cubic carbon(100) on a zirconium oxysulfide (100) substrate by r2SCAN+rVV10 with HSE06 band edges → valence offset (film less substrate) 1.04 eV, conduction offset (film less substrate) 2.87 eV